Relaxed structures from a DFT study of these cases:
- Pt on Si's site with added H near the interface of HfO2/SiO2 on Si0.75Ge0.25(001) strained to Si
- Pt on Si's site near the interface of HfO2/SiO2 on Si0.75Ge0.25(001) strained to Si

They can include metastable forms and reference structures, such as a clean host or a free molecule. Learned potentials proposed many of the starting structures, and made any amorphous part.

A periodic cell (Ge22H4Hf33O130PtSi99, charge -3, net moment 1 μB), relaxed in r2SCAN:
289
Lattice="10.8885 0 0 0 10.8885 0 1.0626 -0.3853 38.1647" pbc="T T T"
O 2.84 2.773 0.054
O 8.31 8.139 0.102
Si 4.042 3.875 0.217
Si 9.47 9.281 0.196
Si 1.594 1.758 0.332
Si 1.995 7.072 0.296
Si 4.07 9.398 0.289
Si 7.199 6.992 0.404
Si 7.495 1.807 0.486
Si 9.139 3.576 0.49
Ge 2.826 0.066 1.548
Si 0.239 8.15 1.495
Si 8.507 0.057 1.634
Si 5.67 2.785 1.593
Si 3.063 5.513 1.635
Ge 5.588 8.189 1.639
Ge 8.298 5.398 1.733
Ge 0.067 2.762 1.769
Si 4.295 1.395 2.938
Ge 1.559 4.218 3.006
Si 9.807 6.8 2.962
Si 1.515 9.526 2.973
Ge 7.019 9.623 2.98
Si 6.909 4.089 3.129
Si 4.332 6.805 3.112
Si 9.762 1.295 3.175
Si 5.615 0.064 4.373
Ge 2.93 2.74 4.371
Si 8.342 2.716 4.429
Si 0.2 5.518 4.437
Si 2.908 8.201 4.371
Ge 8.403 8.166 4.357
Si 0.251 -0.045 4.474
Si 5.643 5.462 4.513
Si 4.281 9.568 5.75
Si 1.576 1.368 5.81
Si 6.981 1.373 5.772
Si 4.256 4.105 5.805
Si 9.734 4.099 5.777
Si 7.038 6.819 5.812
Si 1.566 6.856 5.769
Si 9.74 9.523 5.793
Si 5.652 8.203 7.123
Si 2.957 0.041 7.166
Ge 8.364 0.008 7.167
Ge 5.616 2.72 7.167
Si 11.085 2.734 7.17
Ge 2.895 5.479 7.184
Si 8.413 5.474 7.17
Ge 11.07 8.15 7.193
Si 4.313 6.864 8.518
Si 7.006 9.498 8.548
Si 4.283 1.355 8.589
Si 9.729 1.391 8.572
Si 1.538 4.082 8.574
Ge 7.011 4.136 8.553
Si 9.727 6.79 8.621
Ge 1.563 9.577 8.57
Si 5.676 -0.027 9.904
Si 3.001 2.816 9.925
Si 5.632 5.527 9.9
Si 11.061 0.036 9.956
Ge 8.278 2.665 10.009
Si 11.073 5.411 9.98
Ge 2.948 8.162 9.98
Si 8.367 8.185 9.964
Si 1.625 1.398 11.183
Si 4.514 4.063 11.309
Si 9.66 4.088 11.325
Si 7 6.818 11.307
Si 4.36 9.551 11.311
Si 6.777 1.367 11.413
Si 1.57 6.757 11.355
Si 9.685 9.574 11.378
Ge 3.02 0.109 12.603
Ge 11.072 2.65 12.562
Si 3.08 5.448 12.672
Si 11.096 8.171 12.72
Si 8.255 0.044 12.806
Pt 5.667 2.767 12.849
Ge 8.307 5.458 12.758
Ge 5.686 8.177 12.763
Ge 1.638 4.032 13.887
Si 1.652 9.57 13.89
Si 4.452 1.269 14.142
Si 9.749 1.331 14.083
Si 9.758 6.828 14.095
Si 6.952 4.133 14.238
Si 4.258 6.851 14.192
Ge 7.031 9.53 14.367
Si 2.72 2.424 15.228
Si 10.988 5.197 15.226
Si 0.55 0.161 15.31
Si 8.726 3.03 15.336
Si 3.243 8.686 15.367
Si 5.912 5.8 15.505
Si 5.015 10.315 15.479
Si 8.281 7.861 15.64
O 1.571 1.365 15.747
O 9.915 4.082 15.846
O 7.024 6.894 16.018
H 0.867 5.824 16.328
O 3.095 3.257 16.591
O 8.22 2.209 16.678
O 11.218 10.244 16.745
O 5.136 5.435 16.911
O 2.46 8.583 16.856
H 5.285 10.641 16.914
O 8.971 8.097 17.133
Si 1.299 9.348 17.706
Si 2.623 3.343 18.124
O 6.491 3.544 18.088
Si 7.878 2.71 18.164
O 10.082 5.896 18.165
O 1.094 3.932 18.26
Si 5.325 4.646 18.287
Si 9.824 7.486 18.364
O 11.241 8.257 18.454
O 9.236 3.462 18.7
O 2.732 1.878 18.78
O 3.84 4.203 18.808
Si 10.53 4.469 18.806
O 2.009 10.241 18.868
O 7.46 1.479 19.111
O 5.951 5.557 19.483
Si 2.123 0.73 19.72
O 9.006 7.674 19.794
O 0.62 1.256 20.085
O 6.709 10.013 20.101
Si 7.582 0.487 20.361
O 10.751 4.725 20.386
O 9.183 0.203 20.501
Si 6.397 5.148 20.982
O 2.962 0.555 21.084
Si 10.398 0.993 21.194
O 7.844 4.509 21.276
Si 9.221 7.94 21.377
Hf 6.026 8.751 21.433
O 5.3 4.114 21.618
O 6.387 6.62 21.694
O 10.402 8.896 21.71
O 7.178 1.119 21.783
O 3.281 5.709 21.868
O 10.016 2.375 22.034
Hf 9.752 4.426 21.988
O 4.166 8.191 22.058
O 7.879 8.527 22.198
O 2.844 3.118 22.333
O 9.351 6.545 22.262
O 1.564 7.648 22.31
Si 3.909 4.311 22.385
O 10.967 0.221 22.504
Si 3.027 7.144 22.539
O 5.468 10.196 22.706
Hf 3.164 1.064 23.017
O 11.299 4.754 23.326
Hf 0.703 9.203 23.265
O 2.581 9.917 23.438
Hf 7.594 6.598 23.49
O 5.034 1.932 23.605
Hf 6.637 0.793 23.66
O 1.504 1.774 23.872
O 6.466 4.985 24.001
Hf 10.402 1.502 24.108
O 3.886 4.519 24.056
O 8.855 4.844 24.128
O 8.398 1.981 24.153
O 3.352 7.164 24.214
O 5.887 7.583 24.206
Hf 4.443 9.162 24.238
Hf 1.868 3.728 24.381
O 11.459 7.801 24.802
Hf 10.447 5.992 24.882
O 8.725 7.443 24.943
O 10.604 10.567 24.901
O 6.178 10.121 25.048
O 3.701 0.353 25.133
Hf 7.484 3.578 25.169
Hf 5.04 5.918 25.155
O 10.959 3.04 25.443
O 1.379 5.467 25.641
O 6.555 1.657 25.674
Hf 4.469 2.264 25.677
O 5.586 4.029 26.141
O 2.646 3.008 26.178
Hf 2.145 7.316 26.16
O 3.689 8.789 26.154
O 6.678 6.297 26.497
O 3.757 6.036 26.684
O 8.545 9.783 26.678
O 9.782 5.998 26.765
Hf 6.737 -0.211 26.893
Hf 8.274 7.605 26.919
Hf 10.479 10.391 26.939
O 1.406 0.758 27.005
O 1.252 9.111 27.012
Hf 3.016 10.516 27
O 7.978 3.761 27.063
O 9.879 1.425 27.214
Hf 0.898 2.703 27.331
O 4.663 0.891 27.463
O 6.446 8.834 27.71
Hf 6.476 4.922 28.04
O 9.956 7.974 28.148
O 1.922 6.909 28.229
O 7.217 1.141 28.353
O 10.34 3.909 28.375
Hf 8.83 2.491 28.517
O 2.152 3.842 28.526
O 4.841 3.725 28.663
Hf 3.361 5.475 28.656
O 8.007 6.177 28.701
Hf 9.933 5.862 28.874
O 5.205 6.41 29.014
O 2.754 9.727 28.979
O 10.596 10.331 29.043
Hf 0.826 8.519 29.109
Hf 5.527 1.891 29.301
O 0.9 1.867 29.516
O 7.253 3.476 29.547
Hf 5.731 8.348 29.526
O 5.357 10.497 29.814
O 3.677 1.51 30.037
O 11.03 6.957 30.259
O 9.243 1.883 30.424
Hf 2.328 2.987 30.358
O 7.353 8.229 30.506
O 2.897 5.142 30.561
Hf 3.547 10.361 30.649
Hf 10.87 0.496 30.728
O 9.497 4.665 30.903
O 4.359 8.476 31.037
O 0.942 9.368 31.032
O 5.812 2.499 31.374
Hf 7.885 3.24 31.519
O 1.918 0.861 31.764
O 1.024 3.7 31.809
Si 10.539 4.508 32.114
Si 7.683 8.417 32.072
O 3.47 3.382 32.232
O 7.042 4.928 32.218
O 9.147 7.864 32.341
Hf 11.142 7.878 32.271
O 9.85 0.087 32.423
O 2.358 7.218 32.42
O 7.425 9.96 32.462
Hf 2.478 5.188 32.609
Si 4.807 2.601 32.656
O 7.779 1.713 32.776
O 11.199 5.823 32.772
O 6.479 7.594 32.892
O 3.188 9.841 32.862
O 4.237 1.122 33.045
Si 8.377 0.252 33.064
Si 2.727 0.478 33.142
O 4.702 5.951 33.094
Hf 4.026 7.958 33.097
O 9.739 3.587 33.222
Si 6.35 5.943 33.23
O 5.421 3.319 33.99
O 11.17 8.725 34.072
O 1.902 0.782 34.462
O 2.42 5.195 34.575
O 7.167 5.845 34.642
O 8.237 0.068 34.689
Si 9.959 3.437 34.878
O 3.396 7.613 34.963
O 11.488 2.886 35.209
O 8.766 2.506 35.411
O 9.614 4.915 35.419
O 9.238 7.47 35.378
O 3.466 2.547 35.468
Si 5.093 2.802 35.52
Si 10.737 8.142 35.505
Si 1.937 1.962 35.585
Si 8.465 6.064 35.609
Si 2.422 6.45 35.592
Si 7.784 1.238 35.707
O 6.172 1.567 35.655
O 11.799 6.976 35.861
O 5.429 3.799 36.765
O 10.797 9.213 36.755
O 1.847 1.269 37.042
O 2.828 5.877 37.059
O 7.847 5.993 37.105
O 8.112 0.763 37.203
H 5.785 9.583 37.243
H 10.694 3.619 37.332
O 4.022 7.914 37.962

A periodic cell (Ge22H4Hf33O130PtSi99, charge -1, net moment 3 μB), relaxed in r2SCAN:
289
Lattice="10.8885 0 0 0 10.8885 0 1.0626 -0.3853 38.1647" pbc="T T T"
O 2.844 2.766 0.062
O 8.315 8.133 0.112
Si 4.049 3.864 0.229
Si 9.477 9.271 0.208
Si 1.598 1.75 0.335
Si 2 7.06 0.304
Si 4.072 9.388 0.287
Si 7.208 6.982 0.41
Si 7.505 1.802 0.495
Si 9.145 3.571 0.492
Ge 2.831 0.057 1.548
Si 0.245 8.14 1.506
Si 8.515 0.05 1.642
Si 5.678 2.774 1.608
Si 3.07 5.506 1.645
Ge 5.591 8.182 1.638
Ge 8.306 5.391 1.739
Ge 0.072 2.756 1.77
Si 4.299 1.379 2.943
Ge 1.561 4.211 3.008
Si 9.811 6.791 2.97
Si 1.522 9.523 2.977
Ge 7.024 9.613 2.981
Si 6.915 4.089 3.137
Si 4.337 6.806 3.117
Si 9.769 1.293 3.18
Si 5.618 0.047 4.38
Ge 2.94 2.737 4.366
Si 8.344 2.712 4.431
Si 0.203 5.509 4.444
Si 2.913 8.201 4.377
Ge 8.406 8.158 4.36
Si 0.261 -0.044 4.478
Si 5.65 5.468 4.519
Si 1.595 1.369 5.808
Si 6.979 1.369 5.768
Si 4.261 4.106 5.8
Si 9.73 4.095 5.782
Si 7.041 6.824 5.828
Si 1.568 6.855 5.767
Si 9.744 9.521 5.786
Si 4.287 9.555 5.772
Si 2.974 0.049 7.177
Ge 8.361 0.003 7.153
Si 0.212 2.734 7.154
Ge 5.616 2.72 7.162
Ge 2.905 5.484 7.177
Si 8.405 5.467 7.181
Si 5.658 8.196 7.161
Ge 11.072 8.15 7.187
Si 9.752 1.374 8.531
Si 4.296 1.374 8.607
Si 1.534 4.102 8.555
Ge 7.002 4.119 8.566
Si 4.321 6.83 8.551
Si 9.719 6.796 8.608
Si 7.007 9.527 8.566
Ge 1.578 9.572 8.555
Si 5.707 0.031 9.944
Si 11.049 0.009 9.928
Si 2.953 2.811 9.914
Ge 8.356 2.68 9.965
Si 11.087 5.444 9.962
Si 5.618 5.467 9.959
Ge 2.968 8.18 9.973
Si 8.358 8.18 9.957
Si 1.572 1.401 11.151
Si 9.689 4.109 11.298
Si 1.549 6.814 11.337
Si 6.983 6.819 11.301
Si 4.379 9.576 11.303
Si 6.982 1.355 11.422
Si 4.322 4.105 11.379
Si 9.702 9.541 11.362
Ge 2.983 0.128 12.541
Ge 11.058 2.66 12.554
Si 2.975 5.532 12.699
Ge 8.317 5.458 12.719
Si 11.095 8.184 12.717
Si 8.334 -0.02 12.801
Pt 5.657 2.738 12.76
Ge 5.682 8.188 12.758
Ge 1.575 4.067 13.891
Si 1.653 9.603 13.883
Si 9.759 1.324 14.073
Si 4.335 1.358 14.09
Si 9.737 6.84 14.087
Si 6.955 4.077 14.16
Si 4.235 6.895 14.188
Ge 7.03 9.531 14.357
Si 2.651 2.483 15.234
Si 10.928 5.206 15.236
Si 0.543 0.184 15.304
Si 8.708 2.995 15.323
Si 5.859 5.751 15.45
Si 3.259 8.755 15.356
Si 5.037 10.414 15.412
Si 8.246 7.838 15.628
O 1.549 1.389 15.777
O 9.842 4.095 15.841
O 7.045 6.778 15.93
H 0.804 5.828 16.341
O 3.07 3.299 16.587
O 8.173 2.211 16.669
O 11.183 10.241 16.714
H 5.291 -0.089 16.834
O 2.466 8.629 16.835
O 5.126 5.394 16.877
O 8.899 8.082 17.134
Si 1.271 9.354 17.674
Si 2.597 3.378 18.12
O 6.47 3.537 18.113
Si 7.862 2.713 18.165
O 10.03 5.908 18.181
O 1.071 3.968 18.252
Si 5.309 4.65 18.279
Si 9.785 7.5 18.361
O 11.216 8.253 18.404
O 9.225 3.462 18.686
O 2.689 1.904 18.764
O 3.822 4.221 18.809
Si 10.504 4.484 18.805
O 1.958 10.256 18.841
O 7.479 1.479 19.12
O 5.933 5.585 19.459
Si 2.062 0.748 19.674
O 9.003 7.733 19.805
O 0.559 1.268 20.05
O 6.668 10.063 20.149
Si 7.534 0.539 20.411
O 10.729 4.729 20.387
O 9.124 0.236 20.634
O 2.916 0.56 21.037
Si 6.376 5.179 20.961
Si 10.393 1.021 21.219
O 7.822 4.529 21.252
Si 9.191 7.979 21.394
Hf 5.996 8.782 21.46
O 5.278 4.143 21.599
O 6.369 6.646 21.683
O 7.063 1.211 21.8
O 3.244 5.747 21.829
O 10.35 8.947 21.779
Hf 9.714 4.454 21.978
O 10.03 2.404 22.069
O 4.146 8.22 22.064
O 7.844 8.552 22.221
O 2.84 3.132 22.328
Si 3.881 4.352 22.349
O 9.322 6.569 22.253
O 1.544 7.688 22.318
O 11.062 0.275 22.499
Si 3.007 7.173 22.537
O 5.399 10.256 22.733
Hf 3.134 1.021 22.936
O 11.284 4.802 23.311
Hf 0.691 9.227 23.293
Hf 7.573 6.615 23.491
O 2.586 9.944 23.456
Hf 6.572 0.837 23.683
O 4.892 1.938 23.737
O 1.589 1.804 23.904
O 3.835 4.583 24.011
O 6.461 4.987 23.986
Hf 10.432 1.531 24.114
O 8.852 4.851 24.121
O 8.404 1.966 24.168
O 3.337 7.189 24.213
O 5.874 7.594 24.215
Hf 1.84 3.817 24.333
Hf 4.439 9.176 24.281
O 11.456 7.818 24.827
Hf 10.422 6.022 24.89
O 8.72 7.439 24.949
O 10.629 10.592 24.895
O 6.217 10.134 25.049
Hf 5.032 5.905 25.147
O 3.713 0.322 25.227
Hf 7.499 3.591 25.173
O 10.993 3.059 25.421
O 1.371 5.468 25.629
O 6.572 1.657 25.701
Hf 4.534 2.182 25.873
O 2.711 3 26.063
O 5.582 3.995 26.099
Hf 2.151 7.304 26.17
O 3.71 8.758 26.189
O 6.693 6.257 26.489
O 3.752 6.007 26.671
O 8.598 9.756 26.682
O 9.783 5.983 26.768
Hf 6.815 -0.255 26.91
Hf 8.292 7.571 26.941
Hf 10.518 10.406 26.948
O 1.451 0.761 27.01
O 1.276 9.107 27.03
O 7.991 3.742 27.067
Hf 3.018 10.459 27.063
O 9.919 1.438 27.195
Hf 0.935 2.701 27.316
O 4.686 0.882 27.514
O 6.485 8.808 27.715
Hf 6.504 4.901 28.053
O 1.94 6.891 28.232
O 9.968 7.933 28.179
O 7.261 1.121 28.348
O 10.385 3.9 28.359
Hf 8.872 2.482 28.537
O 2.234 3.779 28.479
O 4.898 3.661 28.625
Hf 3.375 5.458 28.655
O 8.018 6.157 28.709
Hf 9.951 5.841 28.909
O 5.219 6.379 29.008
O 2.767 9.707 29.029
O 10.614 10.321 29.034
Hf 0.828 8.498 29.138
Hf 5.592 1.867 29.362
O 0.919 1.854 29.506
Hf 5.758 8.318 29.546
O 7.294 3.455 29.563
O 5.405 10.476 29.823
O 3.721 1.495 30.052
O 11.063 6.922 30.271
O 9.274 1.867 30.431
Hf 2.351 2.957 30.359
O 2.896 5.099 30.541
O 7.375 8.192 30.521
Hf 10.894 0.476 30.744
Hf 3.601 10.351 30.681
O 9.532 4.653 30.891
O 4.397 8.458 31.046
O 0.911 9.347 31.046
O 5.843 2.493 31.395
Hf 7.922 3.23 31.554
O 1.94 0.841 31.757
O 1.046 3.672 31.81
Si 10.568 4.488 32.112
Si 7.703 8.389 32.092
O 3.493 3.365 32.228
O 7.065 4.917 32.223
Hf 11.157 7.855 32.304
O 9.873 0.08 32.433
O 2.384 7.197 32.416
O 9.164 7.826 32.353
O 7.456 9.937 32.464
Hf 2.504 5.169 32.62
Si 4.825 2.587 32.672
O 7.796 1.688 32.778
O 11.226 5.798 32.778
O 6.492 7.576 32.907
O 3.202 9.822 32.857
O 4.255 1.099 33.032
Si 8.4 0.231 33.078
Si 2.74 0.461 33.148
O 4.716 5.929 33.092
Hf 4.045 7.936 33.12
O 9.742 3.572 33.207
Si 6.366 5.923 33.243
O 5.435 3.306 34.001
O 11.184 8.712 34.088
O 1.915 0.767 34.462
O 2.433 5.177 34.578
O 8.25 0.048 34.699
O 7.176 5.824 34.653
Si 9.967 3.42 34.874
O 3.405 7.589 34.971
O 11.497 2.871 35.197
O 8.773 2.49 35.401
O 9.627 4.901 35.407
O 9.248 7.456 35.385
O 3.477 2.531 35.466
Si 5.105 2.786 35.534
Si 10.746 8.126 35.523
Si 1.946 1.95 35.586
Si 8.479 6.048 35.616
Si 2.429 6.427 35.605
Si 7.794 1.222 35.715
O 6.181 1.549 35.658
O 11.807 6.956 35.864
O 5.44 3.783 36.777
O 10.812 9.198 36.768
O 1.852 1.262 37.045
O 2.835 5.857 37.07
O 7.866 5.972 37.114
O 8.123 0.759 37.213
H 5.785 9.573 37.24
H 10.697 3.613 37.331
O 4.022 7.904 37.965

A periodic cell (Ge22H4Hf33O130PtSi99, charge -4), relaxed in r2SCAN:
289
Lattice="10.8885 0 0 0 10.8885 0 1.0626 -0.3853 38.1647" pbc="T T T"
O 2.825 2.793 0.113
O 8.285 8.154 0.137
Si 4.031 3.893 0.241
Si 9.451 9.29 0.201
Si 1.975 7.081 0.291
Si 4.051 9.415 0.298
Si 1.576 1.779 0.368
Si 7.171 7.005 0.407
Si 7.48 1.816 0.491
Si 9.123 3.588 0.506
Si 0.221 8.158 1.498
Ge 2.809 0.08 1.563
Si 8.494 0.07 1.642
Si 5.658 2.796 1.607
Si 3.044 5.533 1.646
Ge 5.566 8.205 1.648
Ge 8.273 5.411 1.739
Ge 10.932 2.78 1.798
Si 4.279 1.408 2.948
Ge 1.541 4.239 3.017
Si 9.785 6.813 2.965
Si 1.494 9.536 2.977
Ge 7.001 9.639 2.983
Si 6.891 4.102 3.139
Si 4.311 6.824 3.12
Si 9.74 1.307 3.19
Si 5.596 0.077 4.38
Si 8.32 2.73 4.439
Ge 2.91 2.756 4.375
Si 0.177 5.535 4.444
Si 2.886 8.216 4.377
Ge 8.383 8.18 4.358
Si 0.233 -0.035 4.479
Si 5.622 5.477 4.517
Si 1.557 1.381 5.811
Si 6.96 1.387 5.777
Si 4.235 4.12 5.807
Si 9.714 4.113 5.781
Si 7.018 6.833 5.813
Si 1.544 6.872 5.772
Si 9.721 9.535 5.795
Si 4.261 9.582 5.753
Si 5.632 8.215 7.123
Ge 8.345 0.021 7.167
Si 2.936 0.054 7.166
Ge 5.593 2.734 7.168
Si 11.065 2.746 7.169
Ge 2.874 5.495 7.183
Si 8.392 5.487 7.17
Ge 11.049 8.164 7.194
Ge 6.988 4.149 8.55
Si 4.292 6.878 8.518
Si 6.988 9.51 8.542
Si 4.262 1.367 8.587
Si 9.708 1.405 8.572
Si 1.518 4.096 8.567
Si 9.707 6.803 8.617
Ge 1.542 9.591 8.569
Si 5.66 -0.015 9.895
Si 2.979 2.831 9.915
Si 5.611 5.54 9.899
Si 11.039 0.048 9.953
Ge 8.254 2.679 10.006
Si 11.053 5.423 9.971
Ge 2.927 8.176 9.978
Si 8.346 8.196 9.958
Si 1.602 1.415 11.17
Si 4.492 4.071 11.3
Si 9.635 4.107 11.315
Si 1.547 6.767 11.348
Si 6.984 6.829 11.303
Si 4.348 9.562 11.302
Si 6.754 1.377 11.408
Si 9.66 9.583 11.372
Ge 11.04 2.663 12.542
Ge 3.012 0.133 12.578
Si 3.057 5.454 12.657
Si 11.07 8.179 12.71
Si 8.228 0.05 12.799
Pt 5.644 2.777 12.842
Ge 8.293 5.476 12.759
Ge 5.672 8.185 12.757
Si 1.643 9.585 13.842
Ge 1.602 4.044 13.862
Si 4.427 1.283 14.139
Si 9.723 1.343 14.064
Si 9.737 6.849 14.105
Si 6.941 4.136 14.225
Si 4.247 6.844 14.173
Ge 7.008 9.54 14.369
Si 2.684 2.443 15.206
Si 10.963 5.205 15.222
Si 0.532 0.168 15.259
Si 8.701 3.029 15.338
Si 3.22 8.677 15.315
Si 5.901 5.794 15.496
Si 4.981 10.318 15.467
O 1.546 1.369 15.727
Si 8.258 7.877 15.661
O 9.89 4.086 15.829
O 7 6.901 16.001
H 0.844 5.823 16.326
O 3.042 3.324 16.538
O 8.192 2.207 16.673
O 11.169 10.208 16.659
O 2.406 8.531 16.775
O 5.145 5.399 16.897
H 5.24 10.632 16.905
O 8.918 8.112 17.163
Si 1.261 9.322 17.62
Si 2.587 3.39 18.08
O 6.456 3.487 18.11
Si 7.87 2.692 18.176
O 1.067 3.986 18.236
O 10.034 5.919 18.178
Si 5.32 4.628 18.288
Si 9.792 7.508 18.392
O 11.221 8.261 18.415
O 2.674 1.898 18.667
O 9.223 3.474 18.661
O 1.999 10.25 18.721
O 3.819 4.206 18.781
Si 10.5 4.491 18.812
O 7.531 1.45 19.133
O 5.956 5.552 19.46
Si 2.079 0.727 19.579
O 9.042 7.74 19.839
O 0.575 1.218 19.981
O 6.711 10.016 20.127
Si 7.58 0.48 20.417
O 10.723 4.712 20.387
O 9.176 0.171 20.621
O 2.974 0.524 20.9
Si 6.397 5.133 20.967
Si 10.448 0.967 21.192
O 7.827 4.435 21.203
Si 9.2 7.944 21.446
Hf 5.999 8.739 21.45
O 5.275 4.102 21.564
O 6.42 6.585 21.694
O 4.14 8.119 21.677
O 7.112 1.145 21.803
O 3.206 5.69 21.779
O 10.338 8.912 21.892
O 10.065 2.345 22.03
Hf 9.697 4.394 21.984
O 2.835 3.091 22.226
O 9.323 6.502 22.238
O 7.853 8.5 22.244
Si 3.867 4.314 22.296
O 1.595 7.708 22.268
O 11.191 0.249 22.444
Si 3.066 7.17 22.418
O 5.413 10.165 22.734
Hf 3.146 0.995 22.8
O 11.277 4.735 23.272
Hf 0.779 9.206 23.313
O 2.705 9.945 23.447
Hf 7.585 6.589 23.528
Hf 6.599 0.774 23.696
O 4.844 1.808 23.653
O 1.667 1.759 23.89
O 3.846 4.522 23.958
O 6.46 4.939 23.961
Hf 10.482 1.502 24.1
O 8.858 4.804 24.108
O 3.439 7.197 24.072
O 8.449 1.923 24.168
O 5.906 7.574 24.205
Hf 1.856 3.787 24.304
Hf 4.497 9.192 24.4
Hf 10.447 5.988 24.849
O 11.505 7.809 24.826
O 8.806 7.404 24.911
O 10.754 10.589 24.886
O 6.371 10.059 25.02
Hf 5.034 5.868 25.121
Hf 7.482 3.55 25.181
O 3.923 0.169 25.389
O 11.025 2.995 25.398
O 1.413 5.442 25.532
O 6.528 1.663 25.617
Hf 4.504 2.182 25.85
O 2.69 3.017 26.034
O 5.558 3.968 26.093
Hf 2.141 7.253 26.208
O 3.699 8.608 26.184
O 6.765 6.198 26.418
O 3.737 5.94 26.633
O 9.908 5.919 26.743
O 8.742 9.706 26.682
Hf 8.435 7.575 26.939
Hf 10.62 10.386 26.955
Hf 6.772 10.495 26.95
O 1.611 0.729 27.149
O 7.981 3.707 27.066
O 1.365 9.075 27.108
O 10.002 1.406 27.208
Hf 3.252 10.349 27.198
Hf 0.993 2.626 27.32
O 4.558 1.254 27.616
O 6.872 8.584 27.757
Hf 6.548 4.985 28.061
O 1.922 6.816 28.232
O 10.08 7.853 28.199
O 7.23 1.092 28.3
O 10.394 3.833 28.377
Hf 8.855 2.424 28.496
O 2.248 3.755 28.493
O 4.923 3.856 28.73
Hf 3.455 5.438 28.665
O 8.124 6.081 28.723
Hf 10.051 5.787 28.889
O 5.195 6.534 28.909
O 10.654 10.281 29.046
Hf 0.893 8.47 29.172
O 2.883 9.61 29.165
Hf 5.565 1.898 29.342
Hf 5.587 8.576 29.309
O 0.897 1.851 29.585
O 7.291 3.415 29.551
O 5.402 -0.194 29.982
O 3.691 1.584 30.144
O 11.113 6.887 30.316
O 9.228 1.822 30.419
Hf 2.313 2.997 30.379
O 7.205 8.389 30.4
O 2.868 5.139 30.547
Hf 10.865 0.46 30.749
Hf 3.608 10.446 30.8
O 9.529 4.625 30.928
O 4.447 8.575 31.131
O 0.879 9.351 31.083
O 5.825 2.55 31.431
Hf 7.898 3.228 31.517
O 1.893 0.846 31.835
O 1.037 3.723 31.868
Si 7.606 8.471 31.94
Si 10.544 4.509 32.163
O 7.077 4.929 32.229
O 9.088 7.91 32.191
O 3.466 3.421 32.269
Hf 11.072 7.866 32.273
O 2.358 7.237 32.42
O 9.848 0.094 32.465
O 7.399 9.986 32.471
Hf 2.477 5.22 32.608
Si 4.795 2.631 32.681
O 7.792 1.731 32.816
O 11.162 5.834 32.839
O 6.489 7.6 32.844
O 3.178 9.857 32.968
Si 8.366 0.254 33.077
O 4.206 1.152 33.08
O 4.711 5.955 33.088
Hf 4.048 7.97 33.065
Si 2.698 0.49 33.214
Si 6.363 5.967 33.199
O 9.747 3.583 33.27
O 5.405 3.334 34.031
O 11.118 8.729 34.081
O 1.877 0.804 34.534
O 2.414 5.205 34.584
O 7.15 5.873 34.641
O 8.213 0.068 34.711
Si 9.943 3.446 34.913
O 3.414 7.622 34.983
O 11.473 2.917 35.28
O 9.226 7.472 35.412
O 8.763 2.505 35.464
O 3.453 2.565 35.533
Si 5.081 2.817 35.547
O 9.58 4.918 35.469
Si 10.726 8.142 35.513
Si 1.92 1.995 35.633
Si 8.435 6.075 35.614
Si 2.432 6.472 35.582
Si 7.768 1.24 35.721
O 6.157 1.582 35.701
O 11.806 6.999 35.884
O 5.418 3.812 36.801
O 10.777 9.219 36.771
O 1.823 1.297 37.095
O 2.821 5.885 37.064
O 7.806 6.016 37.117
O 8.091 0.757 37.225
H 5.767 9.602 37.256
H 10.7 3.648 37.365
O 3.999 7.934 37.987
